DFT results

C in Fd-3m, Cl on C's site, net spin 2 μB at charge +1 and 3 μB at charge 0 by DD-r²SCAN (remark: the spin is unsure) → total mass-weighted distortion ΔQ (+1/0) 1.32 amu^½ Å, maximum displacement of any atom between the q = +1 and q = 0 geometries 0.14 Å
the gas-phase dissociation AsMe2(NHtBu) → AsMe(NHtBu) + CH3 by r²SCAN-D4//ωB97X-D3(BJ) (remark: not checked against measurements) → bond dissociation energy at 0 K 2.35 eV